DFT results

At the PBEsol level, Ni2AuZn (P4/mmm) (at 7.5 GPa) shows a density of states within about 0.2 eV of the Fermi level of 0.944 states/eV per atom, a mean Fermi velocity of 2.757 10⁵ m/s, a spin polarisation near the Fermi level of -37.57 % and a largest spin moment on one atom of 0.230 μB.

At the PBEsol level, Cu₅Sn₄ (I4/mmm) (at the lattice parameters of Cu₅Al₄) shows a density of states within about 0.2 eV of the Fermi level of 0.306 states/eV per atom.

According to PBEsol+D3(BJ), InAlAsSb (Pmmn) has a density of states within about 0.2 eV of the Fermi level of 0.389 states/eV per atom.

At the PBEsol level, CePt (Cmcm) shows a density of states within about 0.2 eV of the Fermi level of 3.065 states/eV per atom, a mean Fermi velocity of 1.268 10⁵ m/s, a spin polarisation near the Fermi level of 46.55 % and a largest spin moment on one atom of 0.343 μB.